| Formula | Case | Theory | Remark | Result |
|---|---|---|---|---|
| reaction of TiCl$_{3}$F with HF to form TiCl$_{2}$F$_{2}$ and HCl in the gas phase | - | transition-state theory with Eckart tunneling on r2SCAN-D4//ωB97X-D3(BJ) | the same calculation in ωB97M-V missed its lab check on rates | log10 of the high-pressure-limit rate constant (cm³ molecule⁻¹ s⁻¹) at 100 °C -15.1; log10 of the high-pressure-limit rate constant (cm³ molecule⁻¹ s⁻¹) at 200 °C -14.7; log10 of the high-pressure-limit rate constant (cm³ molecule⁻¹ s⁻¹) at 300 °C -14.4; log10 of the high-pressure-limit rate constant (cm³ molecule⁻¹ s⁻¹) at 400 °C -14.1 |
| ligand-exchange pathway from NbCl$_{5}$ + GeH$_{4}$ to NbHCl$_{4}$ + GeH$_{3}$Cl in the gas phase | - | transition-state theory with Eckart tunneling on ωB97M-V//ωB97X-D3(BJ) | not checked against measurements | log10 of the high-pressure-limit rate constant (cm³ molecule⁻¹ s⁻¹) at 100 °C -25.3; log10 of the high-pressure-limit rate constant (cm³ molecule⁻¹ s⁻¹) at 200 °C -22.7; log10 of the high-pressure-limit rate constant (cm³ molecule⁻¹ s⁻¹) at 300 °C -21.0; log10 of the high-pressure-limit rate constant (cm³ molecule⁻¹ s⁻¹) at 400 °C -19.7 |
| gas-phase ligand exchange Cu(dmap)2 + SiH2I2 → Cu(dmap)I + SiH2IOCH(CH2N(CH3)2)(CH3) | dmap: 1-dimethylamino-2-propoxide | transition-state theory with Eckart tunneling on PW6B95-D3(BJ)//ωB97X-D3(BJ) | not checked against measurements; part of the path wasn't followed, so the barrier may be higher; overstated, as the saddle lies below the reactants | log10 of the high-pressure-limit rate constant (cm³ molecule⁻¹ s⁻¹) at 100 °C -9.7; log10 of the high-pressure-limit rate constant (cm³ molecule⁻¹ s⁻¹) at 200 °C -10.1; log10 of the high-pressure-limit rate constant (cm³ molecule⁻¹ s⁻¹) at 300 °C -11.1; log10 of the high-pressure-limit rate constant (cm³ molecule⁻¹ s⁻¹) at 400 °C -11.9 |
| MoO$_{2}$Br$_{2}$ + HF → MoO(OH)Br$_{2}$F (addition, gas phase) | - | transition-state theory with Eckart tunneling on PW6B95-D3(BJ)//ωB97X-D3(BJ) | not checked against measurements; may be far slower at low pressure | log10 of the high-pressure-limit rate constant (cm³ molecule⁻¹ s⁻¹) at 100 °C -21.5; log10 of the high-pressure-limit rate constant (cm³ molecule⁻¹ s⁻¹) at 200 °C -19.8; log10 of the high-pressure-limit rate constant (cm³ molecule⁻¹ s⁻¹) at 300 °C -18.6; log10 of the high-pressure-limit rate constant (cm³ molecule⁻¹ s⁻¹) at 400 °C -17.8 |
| gas-phase protolysis Ru(Me-amd)2(CO)2 + HN(CH3)2 → Ru(N(CH3)2)(Me-amd)(CO)2 + HMe-amd | HMe-amd: N,N'-dimethylacetamidine, Me-amd: N,N'-dimethylacetamidinate | transition-state theory with Eckart tunneling on r2SCAN-D4//ωB97X-D3(BJ) (ωB97X-V for some structures) | the same calculation in ωB97M-V missed its lab check on rates; in ωB97M-V at 300 °C it's limited by the products' separation, so only an upper bound; overstated, as the saddle lies below the reactants | log10 of the high-pressure-limit rate constant (cm³ molecule⁻¹ s⁻¹) at 100 °C -21.8; log10 of the high-pressure-limit rate constant (cm³ molecule⁻¹ s⁻¹) at 200 °C -18.8; log10 of the high-pressure-limit rate constant (cm³ molecule⁻¹ s⁻¹) at 300 °C -16.8; log10 of the high-pressure-limit rate constant (cm³ molecule⁻¹ s⁻¹) at 400 °C -15.3 |
| ligand-exchange pathway from NbH$_{2}$Cl$_{3}$ + SiH$_{4}$ to NbH$_{3}$Cl$_{2}$ + SiH$_{3}$Cl in the gas phase | - | transition-state theory with Eckart tunneling on PW6B95-D3(BJ)//ωB97X-D3(BJ) | not checked against measurements; a lower saddle may exist | log10 of the high-pressure-limit rate constant (cm³ molecule⁻¹ s⁻¹) at 100 °C -24.1; log10 of the high-pressure-limit rate constant (cm³ molecule⁻¹ s⁻¹) at 200 °C -22.0; log10 of the high-pressure-limit rate constant (cm³ molecule⁻¹ s⁻¹) at 300 °C -20.5; log10 of the high-pressure-limit rate constant (cm³ molecule⁻¹ s⁻¹) at 400 °C -19.5 |
| reaction of Rh(OH)$_{2}$F$_{4}$ with H$_{2}$O to form Rh(OH)$_{3}$F$_{3}$ and HF in the gas phase | - | transition-state theory with Eckart tunneling on PW6B95-D3(BJ)//ωB97X-D3(BJ) | the same calculation in ωB97M-V missed its lab check on rates | log10 of the high-pressure-limit rate constant (cm³ molecule⁻¹ s⁻¹) at 100 °C -20.0; log10 of the high-pressure-limit rate constant (cm³ molecule⁻¹ s⁻¹) at 200 °C -18.5; log10 of the high-pressure-limit rate constant (cm³ molecule⁻¹ s⁻¹) at 300 °C -17.6; log10 of the high-pressure-limit rate constant (cm³ molecule⁻¹ s⁻¹) at 400 °C -16.9 |
| gas-phase oxygen transfer Cu(hfac) + N2O → CuO(hfac) + N2 | hfac: hexafluoroacetylacetonate | transition-state theory with Eckart tunneling on ωB97M-V//ωB97X-D3(BJ) | this method missed its lab check on rates; spin-contaminated; part of the path wasn't followed, so the barrier may be higher; needs a change of spin, so may be far slower; a far lower saddle may exist | log₁₀ k$_{∞}$ at 100 °C (singlet PES, k$_{∞}$ in cm³ molec⁻¹ s⁻¹) -26.3; log₁₀ k$_{∞}$ at 200 °C (singlet PES, k$_{∞}$ in cm³ molec⁻¹ s⁻¹) -23.4; log₁₀ k$_{∞}$ at 300 °C (singlet PES, k$_{∞}$ in cm³ molec⁻¹ s⁻¹) -21.5; log₁₀ k$_{∞}$ at 400 °C (singlet PES, k$_{∞}$ in cm³ molec⁻¹ s⁻¹) -20.2 |
| the gas-phase ligand exchange Ti(N(CH3)2)2Cl2 + Si2H6 → TiH(N(CH3)2)Cl2 + CH3N(CH3)SiH2SiH3 | - | transition-state theory with Eckart tunneling on PW6B95-D3(BJ)//ωB97X-D3(BJ) | not checked against measurements | log10 of the high-pressure-limit rate constant (cm³ molecule⁻¹ s⁻¹) at 100 °C -22.3; log10 of the high-pressure-limit rate constant (cm³ molecule⁻¹ s⁻¹) at 200 °C -20.9; log10 of the high-pressure-limit rate constant (cm³ molecule⁻¹ s⁻¹) at 300 °C -20.0; log10 of the high-pressure-limit rate constant (cm³ molecule⁻¹ s⁻¹) at 400 °C -19.4 |
| gas-phase reaction Mo(MeCp)(CO)(NO) + SiH3NHSiH3 → MoH(N(SiH3)2)(MeCp)(CO)(NO) | second reactant: a molecular model of an imide bridge; surface modeled: silicon nitride | transition-state theory with Eckart tunneling on PW6B95-D3(BJ)//ωB97X-D3(BJ) | not checked against measurements; overstated, as the saddle lies below the reactants; the pair may be trapped as a complex | log10 of the high-pressure-limit rate constant (cm³ molecule⁻¹ s⁻¹) at 100 °C -13.4; log10 of the high-pressure-limit rate constant (cm³ molecule⁻¹ s⁻¹) at 200 °C -13.9; log10 of the high-pressure-limit rate constant (cm³ molecule⁻¹ s⁻¹) at 300 °C -14.2; log10 of the high-pressure-limit rate constant (cm³ molecule⁻¹ s⁻¹) at 400 °C -14.4 |
| gas-phase reaction between W(CH$_{3}$)$_{6}$ and atomic O yielding W(CH$_{2}$)(CH$_{3}$)$_{5}$ and OH by abstraction | - | transition-state theory with Eckart tunneling on PW6B95-D3(BJ)//ωB97X-D3(BJ) (ωB97X-V for some structures) | not checked against measurements | log10 of the high-pressure-limit rate constant (cm³ molecule⁻¹ s⁻¹) at 100 °C -10.5; log10 of the high-pressure-limit rate constant (cm³ molecule⁻¹ s⁻¹) at 200 °C -10.7; log10 of the high-pressure-limit rate constant (cm³ molecule⁻¹ s⁻¹) at 300 °C -10.9; log10 of the high-pressure-limit rate constant (cm³ molecule⁻¹ s⁻¹) at 400 °C -10.9 |
| reaction of TiCl$_{4}$ with PH$_{3}$ to form Ti(PH$_{2}$)Cl$_{3}$ and HCl in the gas phase | - | transition-state theory with Eckart tunneling on r2SCAN-D4//ωB97X-D3(BJ) | the same calculation in ωB97M-V missed its lab check on rates | log10 of the high-pressure-limit rate constant (cm³ molecule⁻¹ s⁻¹) at 100 °C -32.2; log10 of the high-pressure-limit rate constant (cm³ molecule⁻¹ s⁻¹) at 200 °C -28.1; log10 of the high-pressure-limit rate constant (cm³ molecule⁻¹ s⁻¹) at 300 °C -25.3; log10 of the high-pressure-limit rate constant (cm³ molecule⁻¹ s⁻¹) at 400 °C -23.3 |
| ligand-exchange pathway from SiF$_{4}$ + TiCl$_{4}$ to SiClF$_{3}$ + TiCl$_{3}$F in the gas phase | - | transition-state theory with Eckart tunneling on PBE0-D3(BJ)//ωB97X-D3(BJ) | not checked against measurements | log10 of the high-pressure-limit rate constant (cm³ molecule⁻¹ s⁻¹) at 100 °C -27.1; log10 of the high-pressure-limit rate constant (cm³ molecule⁻¹ s⁻¹) at 200 °C -24.3; log10 of the high-pressure-limit rate constant (cm³ molecule⁻¹ s⁻¹) at 300 °C -22.5; log10 of the high-pressure-limit rate constant (cm³ molecule⁻¹ s⁻¹) at 400 °C -21.2 |
| the gas-phase protolysis MoHCp(CO)3 + HCl → MoHCl(CO)3 + CpH | - | transition-state theory with Eckart tunneling on PW6B95-D3(BJ)//ωB97X-D3(BJ) | the same calculation in ωB97M-V missed its lab check on rates | log10 of the high-pressure-limit rate constant (cm³ molecule⁻¹ s⁻¹) at 100 °C -34.0; log10 of the high-pressure-limit rate constant (cm³ molecule⁻¹ s⁻¹) at 200 °C -29.5; log10 of the high-pressure-limit rate constant (cm³ molecule⁻¹ s⁻¹) at 300 °C -26.6; log10 of the high-pressure-limit rate constant (cm³ molecule⁻¹ s⁻¹) at 400 °C -24.5 |
| gas-phase abstraction Rh(MeCp)(chd) + NH2 → Rh(cyclo[C(CH2)CHCHCHCH])(chd) + NH3 | chd: 1,3-cyclohexadiene | transition-state theory with Eckart tunneling on r2SCAN-D4//ωB97X-D3(BJ) | not checked against measurements | log10 of the high-pressure-limit rate constant (cm³ molecule⁻¹ s⁻¹) at 100 °C -13.9; log10 of the high-pressure-limit rate constant (cm³ molecule⁻¹ s⁻¹) at 200 °C -13.9; log10 of the high-pressure-limit rate constant (cm³ molecule⁻¹ s⁻¹) at 300 °C -13.8; log10 of the high-pressure-limit rate constant (cm³ molecule⁻¹ s⁻¹) at 400 °C -13.7 |
| reaction of Ta(CH$_{3}$)$_{3}$Cl$_{2}$ with HBr to form Ta(CH$_{3}$)$_{3}$BrCl and HCl in the gas phase | - | transition-state theory with Eckart tunneling on CCSD(T)//ωB97X-D3(BJ) | the same calculation in ωB97M-V missed its lab check on rates; its basis overbinds saddles with such heavy atoms, so the barrier is probably too low | log10 of the high-pressure-limit rate constant (cm³ molecule⁻¹ s⁻¹) at 100 °C -21.2; log10 of the high-pressure-limit rate constant (cm³ molecule⁻¹ s⁻¹) at 200 °C -19.6; log10 of the high-pressure-limit rate constant (cm³ molecule⁻¹ s⁻¹) at 300 °C -18.4; log10 of the high-pressure-limit rate constant (cm³ molecule⁻¹ s⁻¹) at 400 °C -17.6 |
| reaction of Si(OCH$_{3}$)$_{4}$ with HCOOH to form Si(OCH$_{3}$)$_{3}$(OCHO) and CH$_{3}$OH in the gas phase | - | transition-state theory with Eckart tunneling on r2SCAN-D4//ωB97X-D3(BJ) | the same calculation in ωB97M-V missed its lab check on rates | log10 of the high-pressure-limit rate constant (cm³ molecule⁻¹ s⁻¹) at 100 °C -20.6; log10 of the high-pressure-limit rate constant (cm³ molecule⁻¹ s⁻¹) at 200 °C -19.6; log10 of the high-pressure-limit rate constant (cm³ molecule⁻¹ s⁻¹) at 300 °C -18.9; log10 of the high-pressure-limit rate constant (cm³ molecule⁻¹ s⁻¹) at 400 °C -18.3 |
| reaction of Ti(OH)$_{3}$Cl with H$_{2}$O to form Ti(OH)$_{4}$ and HCl in the gas phase | - | transition-state theory with Eckart tunneling on PBE0-D3(BJ)//ωB97X-D3(BJ) | the same calculation in ωB97M-V missed its lab check on rates | log10 of the high-pressure-limit rate constant (cm³ molecule⁻¹ s⁻¹) at 100 °C -16.4; log10 of the high-pressure-limit rate constant (cm³ molecule⁻¹ s⁻¹) at 200 °C -15.8; log10 of the high-pressure-limit rate constant (cm³ molecule⁻¹ s⁻¹) at 300 °C -15.4; log10 of the high-pressure-limit rate constant (cm³ molecule⁻¹ s⁻¹) at 400 °C -15.1 |
| the gas-phase insertion SiHCl3 + GeH2 → GeH2ClSiHCl2 | - | transition-state theory with Eckart tunneling on PW6B95-D3(BJ)//ωB97X-D3(BJ) | the same calculation in ωB97M-V missed its lab check on rates; may be far slower at low pressure | log10 of the high-pressure-limit rate constant (cm³ molecule⁻¹ s⁻¹) at 100 °C -14.2; log10 of the high-pressure-limit rate constant (cm³ molecule⁻¹ s⁻¹) at 200 °C -14.2; log10 of the high-pressure-limit rate constant (cm³ molecule⁻¹ s⁻¹) at 300 °C -14.1; log10 of the high-pressure-limit rate constant (cm³ molecule⁻¹ s⁻¹) at 400 °C -14.0 |
| gas-phase protolysis WH2Cp2 + H2O2 → WH(OOH)Cp2 + H2 | - | transition-state theory with Eckart tunneling on PBE0-D3(BJ)//ωB97X-D3(BJ) | the same calculation in ωB97M-V missed its lab check on rates | log10 of the high-pressure-limit rate constant (cm³ molecule⁻¹ s⁻¹) at 100 °C -41.3; log10 of the high-pressure-limit rate constant (cm³ molecule⁻¹ s⁻¹) at 200 °C -35.4; log10 of the high-pressure-limit rate constant (cm³ molecule⁻¹ s⁻¹) at 300 °C -31.6; log10 of the high-pressure-limit rate constant (cm³ molecule⁻¹ s⁻¹) at 400 °C -28.8 |
| the gas-phase ligand exchange NbBr5 + SiH2Cl2 → NbHBr4 + SiHBrCl2 | - | transition-state theory with Eckart tunneling on ωB97M-V//ωB97X-D3(BJ) | not checked against measurements | log10 of the high-pressure-limit rate constant (cm³ molecule⁻¹ s⁻¹) at 100 °C -24.3; log10 of the high-pressure-limit rate constant (cm³ molecule⁻¹ s⁻¹) at 200 °C -22.5; log10 of the high-pressure-limit rate constant (cm³ molecule⁻¹ s⁻¹) at 300 °C -21.2; log10 of the high-pressure-limit rate constant (cm³ molecule⁻¹ s⁻¹) at 400 °C -20.3 |
| reaction of MoO$_{2}$I$_{2}$ with SiHCl$_{3}$ to form MoO$_{2}$(SiCl$_{3}$)I and HI in the gas phase | - | transition-state theory with Eckart tunneling on PW6B95-D3(BJ)//ωB97X-D3(BJ) | not checked against measurements | log10 of the high-pressure-limit rate constant (cm³ molecule⁻¹ s⁻¹) at 100 °C -37.0; log10 of the high-pressure-limit rate constant (cm³ molecule⁻¹ s⁻¹) at 200 °C -32.3; log10 of the high-pressure-limit rate constant (cm³ molecule⁻¹ s⁻¹) at 300 °C -29.2; log10 of the high-pressure-limit rate constant (cm³ molecule⁻¹ s⁻¹) at 400 °C -27.0 |
| gas-phase reaction between SiHCl$_{3}$ and atomic O yielding SiCl$_{3}$ and OH by abstraction | - | transition-state theory with Eckart tunneling on PBE0-D3(BJ)//ωB97X-D3(BJ) | - | log10 of the high-pressure-limit rate constant (cm³ molecule⁻¹ s⁻¹) at 100 °C -10.5; log10 of the high-pressure-limit rate constant (cm³ molecule⁻¹ s⁻¹) at 200 °C -10.8; log10 of the high-pressure-limit rate constant (cm³ molecule⁻¹ s⁻¹) at 300 °C -10.9; log10 of the high-pressure-limit rate constant (cm³ molecule⁻¹ s⁻¹) at 400 °C -11.0 |
| reaction of SiHCl$_{2}$F with HF to form SiHClF$_{2}$ and HCl in the gas phase | - | transition-state theory with Eckart tunneling on r2SCAN-D4//ωB97X-D3(BJ) | the same calculation in ωB97M-V missed its lab check on rates | log10 of the high-pressure-limit rate constant (cm³ molecule⁻¹ s⁻¹) at 100 °C -25.9; log10 of the high-pressure-limit rate constant (cm³ molecule⁻¹ s⁻¹) at 200 °C -23.2; log10 of the high-pressure-limit rate constant (cm³ molecule⁻¹ s⁻¹) at 300 °C -21.4; log10 of the high-pressure-limit rate constant (cm³ molecule⁻¹ s⁻¹) at 400 °C -20.2 |
| reaction of GeCl$_{4}$ with (CH$_{3}$)$_{3}$CNH$_{2}$ to form GeCl$_{3}$NHC(CH$_{3}$)$_{3}$ and HCl in the gas phase | - | transition-state theory with Eckart tunneling on ωB97M-V//ωB97X-D3(BJ) | this method missed its lab check on rates | log10 of the high-pressure-limit rate constant (cm³ molecule⁻¹ s⁻¹) at 100 °C -21.3; log10 of the high-pressure-limit rate constant (cm³ molecule⁻¹ s⁻¹) at 200 °C -20.0; log10 of the high-pressure-limit rate constant (cm³ molecule⁻¹ s⁻¹) at 300 °C -19.2; log10 of the high-pressure-limit rate constant (cm³ molecule⁻¹ s⁻¹) at 400 °C -18.6 |
| abstraction reaction Ga(C$_{2}$H$_{5}$)$_{3}$ + CH$_{3}$ → Ga(C$_{2}$H$_{4}$)(C$_{2}$H$_{5}$)$_{2}$ + CH$_{4}$ in the gas phase | - | transition-state theory with Eckart tunneling on ωB97M-V//ωB97X-D3(BJ) | - | log10 of the high-pressure-limit rate constant (cm³ molecule⁻¹ s⁻¹) at 100 °C -18.7; log10 of the high-pressure-limit rate constant (cm³ molecule⁻¹ s⁻¹) at 200 °C -17.7; log10 of the high-pressure-limit rate constant (cm³ molecule⁻¹ s⁻¹) at 300 °C -16.9; log10 of the high-pressure-limit rate constant (cm³ molecule⁻¹ s⁻¹) at 400 °C -16.3 |
| the gas-phase protolysis PtHCl(CO)2 + H2 → PtH2(CO)2 + HCl | - | transition-state theory with Eckart tunneling on PBE0-D3(BJ)//ωB97X-D3(BJ) | the same calculation in ωB97M-V missed its lab check on rates | log10 of the high-pressure-limit rate constant (cm³ molecule⁻¹ s⁻¹) at 100 °C -28.2; log10 of the high-pressure-limit rate constant (cm³ molecule⁻¹ s⁻¹) at 200 °C -24.8; log10 of the high-pressure-limit rate constant (cm³ molecule⁻¹ s⁻¹) at 300 °C -22.6; log10 of the high-pressure-limit rate constant (cm³ molecule⁻¹ s⁻¹) at 400 °C -21.0 |
| gas-phase protolysis Pt(CH3)2Cp(OH) + H2O → Pt(CH3)Cp(OH)2 + CH4 | - | transition-state theory with Eckart tunneling on PBE0-D3(BJ)//ωB97X-D3(BJ) | the same calculation in ωB97M-V missed its lab check on rates; part of the path wasn't followed, so the barrier may be higher | log10 of the high-pressure-limit rate constant (cm³ molecule⁻¹ s⁻¹) at 100 °C -36.4; log10 of the high-pressure-limit rate constant (cm³ molecule⁻¹ s⁻¹) at 200 °C -31.7; log10 of the high-pressure-limit rate constant (cm³ molecule⁻¹ s⁻¹) at 300 °C -28.6; log10 of the high-pressure-limit rate constant (cm³ molecule⁻¹ s⁻¹) at 400 °C -26.3 |
| the gas-phase protolysis Ta(CH3)3Cl2 + CH3OH → Ta(CH3O)(CH3)3Cl + HCl | - | transition-state theory with Eckart tunneling on PBE0-D3(BJ)//ωB97X-D3(BJ) | the same calculation in ωB97M-V missed its lab check on rates | log10 of the high-pressure-limit rate constant (cm³ molecule⁻¹ s⁻¹) at 100 °C -16.9; log10 of the high-pressure-limit rate constant (cm³ molecule⁻¹ s⁻¹) at 200 °C -16.2; log10 of the high-pressure-limit rate constant (cm³ molecule⁻¹ s⁻¹) at 300 °C -15.8; log10 of the high-pressure-limit rate constant (cm³ molecule⁻¹ s⁻¹) at 400 °C -15.4 |
| gas-phase ligand-exchange reaction Cu(acac)2 + SiH$_{2}$I$_{2}$ → Cu(acac)I + SiH$_{2}$IOC(CH$_{3}$)(CHC(CH$_{3}$)(O)) | acac: acetylacetonate | transition-state theory with Eckart tunneling on PW6B95-D3(BJ)//ωB97X-D3(BJ) | not checked against measurements; part of the path wasn't followed, so the barrier may be higher | log10 of the high-pressure-limit rate constant (cm³ molecule⁻¹ s⁻¹) at 100 °C -19.5; log10 of the high-pressure-limit rate constant (cm³ molecule⁻¹ s⁻¹) at 200 °C -18.8; log10 of the high-pressure-limit rate constant (cm³ molecule⁻¹ s⁻¹) at 300 °C -18.3; log10 of the high-pressure-limit rate constant (cm³ molecule⁻¹ s⁻¹) at 400 °C -17.9 |
| vapor-phase protonolysis of Ir(acac)(cod) with HCOOH, yielding Ir(HCOO)(cod) + 4-hydroxypent-3-en-2-one | Hacac: acetylacetone (enol), acac: acetylacetonate, cod: 1,5-cyclooctadiene | transition-state theory with Eckart tunneling on r2SCAN-D4//ωB97X-D3(BJ) | the same calculation in ωB97M-V missed its lab check on rates | log10 of the high-pressure-limit rate constant (cm³ molecule⁻¹ s⁻¹) at 100 °C -15.4; log10 of the high-pressure-limit rate constant (cm³ molecule⁻¹ s⁻¹) at 200 °C -14.2; log10 of the high-pressure-limit rate constant (cm³ molecule⁻¹ s⁻¹) at 300 °C -14.0; log10 of the high-pressure-limit rate constant (cm³ molecule⁻¹ s⁻¹) at 400 °C -14.1 |
| the gas-phase reaction Hf(MeCp)2(CH3)2 + SiF(OH)(OSiH3)2 → Hf(OSiF(OSiH3)2)(MeCp)(CH3)2 + MeCpH | second reactant: a molecular model of a silanol beside a fluoride; surface modeled: silica; MeCpH: 1-methylcyclopentadiene | transition-state theory with Eckart tunneling on PW6B95-D3(BJ)//ωB97X-D3(BJ) | not checked against measurements; part of the path wasn't followed, so the barrier may be higher | log10 of the high-pressure-limit rate constant (cm³ molecule⁻¹ s⁻¹) at 100 °C -24.8; log10 of the high-pressure-limit rate constant (cm³ molecule⁻¹ s⁻¹) at 200 °C -23.4; log10 of the high-pressure-limit rate constant (cm³ molecule⁻¹ s⁻¹) at 300 °C -22.4; log10 of the high-pressure-limit rate constant (cm³ molecule⁻¹ s⁻¹) at 400 °C -21.7 |